Simulation summary

Q: What does r²SCAN give for gadolinium palladium silicide (GdPd2Si2) (space group #139)?
A: The bandwidth of hyperbolic dispersion is 0.00 eV.

Task: estimate the r²SCAN result for intermetallic Zr2Nb2Au (space group #139).
Answer: bandwidth of hyperbolic dispersion 0.00 eV